Calculated properties

N12 predicts that Fe8Co2Pd4CuNi (I4/mmm) (remark: doubtful: it includes the strain energy of another functional's geometry) has an energy of mixing from Fe4CoPd2Ni and Fe4CoPd2Cu in the P4/mmm structure of -0.080 meV/atom.